{"formula": "ScHfFeCu", "sg": "P4mm", "xc": "DFT-r2SCAN", "mean spins by Hirshfeld partitioning (Fe) [μB]": 1.31}
{"formula": "Mg4MnTe4Se", "sg": "I-4", "xc": "r²SCAN+rVV10", "rms displacement along one axis at 0 K (Mg) [Å]": 0.063, "rms displacement along one axis at 0 K (Mn) [Å]": 0.053, "rms displacement along one axis at 0 K (Te) [Å]": 0.044, "rms displacement along one axis at 0 K (Se) [Å]": 0.048}
{"formula": "beta-La2WO6", "sg": "P212121", "case": "antisite tungsten on the lanthanum sublattice (WLa), lattice site 4a (0.07 0.08 0.92), growth environment most favourable for its incorporation", "xc": "r²SCAN with HSE06 band edges", "remark": "further charges may be stable", "formation energy with Fermi level at valence band top (charge +3) [eV]": -8.14, "formation energy with Fermi level at valence band top (charge +2) [eV]": -4.46, "formation energy with Fermi level at valence band top (charge +1) [eV]": -0.92, "formation energy with Fermi level at valence band top (charge 0) [eV]": 2.72, "formation energy with Fermi level at valence band top (charge -1) [eV]": 6.57, "formation energy with Fermi level at valence band top (charge -2) [eV]": 10.23}
{"formula": "LaY", "sg": "P63/mmc", "xc": "DFT-r2SCAN", "resistivity times mean free path along worst axis [×10⁻¹⁶ Ω m²]": 20.8}